Formula & Symmetry & Functional & Result \\
\hline
scheelite-type lithium yttrium molybdate & I-4 & r2SCAN & hole effective mass in the ab plane 2.3 m₀; effective mass of holes in the c direction 12 m₀ \\
FePbBrCl4 & P-1 & r2SCAN+U+rVV10 & Vzz(Pb) 26.6 ×10²¹ V/m²; EFG asymmetry parameter η at the Pb site 0.67; Vzz(Fe) 5.09 ×10²¹ V/m²; EFG asymmetry parameter η at the Fe site 0.75; Vzz(Br) -19.6 ×10²¹ V/m²; EFG asymmetry parameter η at the Br site 0.38 \\